First-principles data

compound, symmetry, functional, absorption of a small sphere in water (400 to 700 nm) [μm²/μm³], absorption of a small sphere in water (700 to 1350 nm) [μm²/μm³]
PrRu3B2, P6/mmm, r²SCAN, 15, 5.2
Mo6V2Nb, P-1, r²SCAN, 10, 3.6
GaCu3La2Ge4, P-4m2, r²SCAN, 13, 5.0
Ni3CaB2, P6422, r²SCAN, 20, 5.7
Ca2Pd6ZnB, R-3m, r²SCAN, 18, 4.8
ZnTa, Cmme, r²SCAN, 13, 4.9
GaY2S, Cmcm, r²SCAN, 27, 8.7
Y2CuAl2, C2/m, r²SCAN, 24, 6.0
Sn2Ag5Ba, Immm, r²SCAN, 27, 6.1
Cu8SeS5, F-43m, r²SCAN, 10, 26
Ga4In3Pd4, Immm, r²SCAN, 17, 3.6
Au2AgPd3, Cmmm, r²SCAN, 20, 5.5
Bi8Au2Rh3, Cmmm, r2SCAN+rVV10, 13, 4.6
ZnTi3, Pmmn, r²SCAN, 14, 4.2
Al2IrMg, Cmcm, r²SCAN, 21, 4.4
NbMoFe4, F-43m, r²SCAN, 10, 3.7